1T-HfSe2 (space group P-3m1), +1.12% shear strain between [11-20] and [1-100]; rev-vdW-DF2; E_strain 0.459 meV per atom; shear stress τ 0.533 GPa
cubic barium titanate, shear strain of +4.5% between the [001] and [110] directions; r2SCAN; E_strain 10.72 meV per atom; shear stress τ 5.967 GPa
InGa3Tl4Se8 (space group P3m1), +1% biaxial strain in the (0001) plane, other dimensions held; r²SCAN+D3(BJ); E_strain 1.447 meV per atom; mean in-plane stress σ∥ (positive = tensile) 0.871 GPa
indium vanadate-V, (001) in-plane biaxial strain of +0.8%; PET-OMAD-S (machine-learned potential); E_strain 1.132 meV per atom; mean in-plane stress σ∥ (positive = tensile) 2.052 GPa
aluminum diboride (space group P6/mmm, #191), shear strain of +3.6% between the [11-20] and [1-100] directions; PET-MAD-S 1.6 (machine-learned potential); E_strain 7.348 meV per atom; shear stress τ 7.862 GPa
hexagonal SrNiO3 (space group P63/mmc), +2.4% biaxial strain in the (11-20) plane; AM05; E_strain 9.553 meV per atom; mean in-plane stress σ∥ (positive = tensile) 5.208 GPa
C13H10N4O5 (space group C2, #5), (010) in-plane biaxial strain of -1.5%; r²SCAN+D3(BJ); E_strain 0.533 meV per atom; mean in-plane stress σ∥ (positive = tensile) -0.614 GPa
yttrium disilicate (space group Fd-3m, #227), under uniaxial strain of +0.5% in the [110] direction; PBEsol; E_strain 0.254 meV per atom; σ (uniaxial, tension positive) 1.709 GPa
In2GaAlP4 (space group R3m, #160), (0001) in-plane biaxial strain of -1.6%; GFN1-xTB (tight binding); E_strain 5.149 meV per atom; mean in-plane stress σ∥ (positive = tensile) -2.181 GPa
HfTi4S10 (space group P-3m1, #164), (0001) in-plane biaxial strain of +1.5%; r²SCAN+D3(BJ); E_strain 4.491 meV per atom; mean in-plane stress σ∥ (positive = tensile) 2.613 GPa
Ba2SnGeO6 (space group P4/mmm), +1.2% biaxial strain in the (001) plane; rSCAN; E_strain 3.422 meV per atom; mean in-plane stress σ∥ (positive = tensile) 3.715 GPa
ZnBi2 (space group P-3m1, #164), shear strain of +3.6% between the [1-100] and [0001] directions; r2SCAN (remark: doubtful); E_strain -8.886 meV per atom
Nb3Mo2Ru (space group Cmmm), +1.5% biaxial strain in the (001) plane; PET-OMAD-S (machine-learned potential); E_strain 9.043 meV per atom; mean in-plane stress σ∥ (positive = tensile) 5.941 GPa
ZrTa4Mo (space group Amm2, #38), (010) in-plane biaxial strain of -1.5%; CHGNet 0.3.0 (machine-learned potential); E_strain 2.939 meV per atom; mean in-plane stress σ∥ (positive = tensile) -1.733 GPa
A15 Mo3Al (space group Pm-3n, #223), (111) in-plane biaxial strain of +2.25%; r2SCAN; E_strain 18.09 meV per atom; mean in-plane stress σ∥ (positive = tensile) 8.409 GPa
HfGeN2O (space group Cc), -0.5% biaxial strain in the (001) plane; r2SCAN; E_strain 0.587 meV per atom; mean in-plane stress σ∥ (positive = tensile) -0.875 GPa